Formula; Space group; Case; Theory; Result
SeS2; C2; +0.5% uniaxial strain along [010]; r²SCAN+D3(BJ); "a-axis lattice constant 7.678 angstrom; c-axis length 4.593 angstrom; D_calc 3.093 g/cc; ⟨d_NN⟩ 2.109 angstrom; d_min(Se–first shell) 2.234 angstrom; longest Se–neighbour distance in the first coordination sphere 2.234 angstrom"
Sr₂SnPbSi; #6; -; r²SCAN; "a-axis lattice constant 4.174 angstrom; unit cell dimension b 4.756 angstrom; c-axis length 8.151 angstrom; D_calc 5.614 g/cc; ⟨d_NN⟩ 2.967 angstrom; cell angle beta (conventional cell) 104.6 degrees"